formula & case & theory & remark & result \\
\hline
a parallel bilayer of HfSe2 on GaSe with its upper layer shifted 1/6 of the cell's long diagonal from AbbA AbC stacking & sites lettered from the bottom, anions in capitals, strained to a common lattice, AbbA BcA is at 1/3 & r²SCAN+rVV10 & not checked against measurements & energy difference from the AbbA BcA-stacked bilayer 45.99 meV per unit cell; interlayer gap Δz between the interfacial atomic planes 3.563 angstrom; electrostatic potential jump from the vacuum below to the vacuum above -87.1 mV \\
parallel bilayer of CdBr2 on InSe in AbbA AbC stacking & stacking order: bottom → top, anions: uppercase, in-plane lattices: strained to match & HSE06-D3(BJ) on r²SCAN+rVV10 geometries & not checked against measurements; sensitive to the layer spacing, which this method didn't relax & energy difference from the AbbA BcA-stacked bilayer 100.46 meV per unit cell \\
AbbA CaB stacking configuration of the parallel PtS$_{2}$-on-GaS bilayer & stacking order: bottom → top, anions: uppercase, in-plane lattices: strained to match & DFT (LDA) & not checked against measurements & energy difference from the AbbA BcA-stacked bilayer 5.01 meV per unit cell; interlayer gap Δz between the interfacial atomic planes 2.875 angstrom; electrostatic potential jump from the vacuum below to the vacuum above -110.2 mV; interlayer shear mode frequency in the rigid-layer approximation 18.5 1/cm; rigid-layer breathing mode frequency 30.8 1/cm \\
a parallel bilayer of PtSe2 on GaSe with its upper layer shifted 5/12 of the cell's long diagonal from AbbA AbC stacking & sites lettered from the bottom, anions in capitals, strained to a common lattice, AbbA BcA is at 1/3 & r²SCAN+rVV10 & not checked against measurements & energy difference from the AbbA BcA-stacked bilayer 9.41 meV per unit cell; interlayer gap Δz between the interfacial atomic planes 3.245 angstrom; electrostatic potential jump from the vacuum below to the vacuum above -182.5 mV \\
parallel bilayer of ZrSe2 on GaSe with its upper layer shifted 5/12 of the cell's long diagonal from AbbA AbC stacking & sites lettered from the bottom, anions in capitals, strained to a common lattice, AbbA BcA is at 1/3 & r²SCAN+rVV10 & not checked against measurements & energy difference from the AbbA BcA-stacked bilayer 9.98 meV per unit cell; interlayer gap Δz between the interfacial atomic planes 3.249 angstrom; electrostatic potential jump from the vacuum below to the vacuum above -85.5 mV \\
AbbA CaB stacking configuration of the parallel HfS$_{2}$-on-GaS bilayer & stacking order: bottom → top, anions: uppercase, in-plane lattices: strained to match & r²SCAN+rVV10 & not checked against measurements & energy difference from the AbbA BcA-stacked bilayer 10.81 meV per unit cell; interlayer gap Δz between the interfacial atomic planes 3.165 angstrom; electrostatic potential jump from the vacuum below to the vacuum above 22.7 mV; interlayer shear mode frequency in the rigid-layer approximation 13.0 1/cm; rigid-layer breathing mode frequency 29.7 1/cm; net electron gain of the top layer from the bottom layer -0.63 ×10¹² cm⁻² \\